Calculated properties

TaCo3B2 in P6/mmm, no. 191 / vdW-DF2 / calculated bandgap: 0.00 eV
SnSi3C2Ge2 in Cm / WC / calculated bandgap: 0.00 eV
NbIrCuAl in P42/mmc, no. 131 / r2SCAN / calculated bandgap: 0.00 eV
In2AgP in Cmcm / HSE06 / calculated bandgap: 0.00 eV